{"formula": "C6H4BBrO2", "sg": "C2/c", "case": "-2.25% biaxial strain in the (001) plane, other dimensions held", "xc": "DD-r2SCANH", "calculated minimum direct band gap [eV]": 6.404}
{"formula": "PbCd₃S₃Se", "sg": "R3m", "case": "at 2 GPa", "xc": "HSE06 hybrid DFT", "calculated minimum direct band gap [eV]": 1.928}
{"formula": "CsKNaAs", "sg": "P-3m1", "xc": "HSE06 hybrid DFT", "calculated minimum direct band gap [eV]": 0.942}
{"formula": "CH₃N₃O₂Se", "sg": "P-1", "case": "at 2 GPa", "xc": "TASK", "calculated minimum direct band gap [eV]": 4.411}
{"formula": "Cd₃MgS₂Te₂", "sg": "Pmm2", "xc": "MN15-L", "calculated minimum direct band gap [eV]": 1.264}
{"formula": "Ag₄Cd₂SnGeS₈", "sg": "Pm", "case": "at 3 GPa", "xc": "r2SCAN0", "calculated minimum direct band gap [eV]": 2.601}
{"formula": "Be3Zn3S4Te2", "sg": "P3m1", "case": "-1.5% biaxial strain in the (0001) plane", "xc": "r2SCAN meta-GGA", "calculated minimum direct band gap [eV]": 1.837}
{"formula": "Zn2Si2PSb2As", "sg": "C2", "xc": "r2SCANh", "calculated minimum direct band gap [eV]": 1.174}
{"formula": "GaAl4P4As", "sg": "R3m", "xc": "HSE06 hybrid DFT", "calculated minimum direct band gap [eV]": 2.749}
{"formula": "PbMg₂Se₃", "sg": "P2₁/m", "xc": "HSE06 hybrid DFT", "calculated minimum direct band gap [eV]": 2.206}
{"formula": "stannic sulfide (SnS₂)", "sg": "R-3m", "case": "+0.5% biaxial strain in the (10-10) plane", "xc": "r2SCAN+D3(BJ)", "calculated minimum direct band gap [eV]": 2.001, "experiment": "unstrained SnS2 (CdI2 type, P-3m1): smallest direct gap = 2.88 eV (single crystal, forbidden direct transitions, optical absorption)"}
{"formula": "PbCdSe₂", "sg": "P3m1", "xc": "HSE06@PBE", "calculated minimum direct band gap [eV]": 2.198}
{"formula": "GeCl₃", "sg": "R-3", "case": "at 3 GPa", "xc": "PBEsol0", "calculated minimum direct band gap [eV]": 5.739, "median optical excitation energy [eV]": 10.95}
{"formula": "CdSiN₂", "sg": "I-42d", "case": "-2.4% biaxial strain in the (001) plane", "xc": "HSE06 hybrid DFT", "calculated minimum direct band gap [eV]": 3.801, "harmonic mean of the directional hole effective masses [mₑ]": 0.978, "strain energy per atom [meV/atom]": 10.19, "average in-plane stress (tensile positive) [GPa]": -5.863}
{"formula": "stannite-type CZSiS", "case": "-1.6% biaxial strain in the (110) plane", "xc": "revTPSS", "calculated minimum direct band gap [eV]": 1.361, "experiment": "unstrained Cu2ZnSiS4 (wurtz-stannite, Pmn21): smallest direct gap = 3.39 eV (single crystal, E perpendicular to c, extrapolated to 0 K, piezoreflectance)"}
{"formula": "Au2CO3", "sg": "P21/m", "xc": "evGW0@PBEsol", "calculated minimum direct band gap [eV]": 2.448}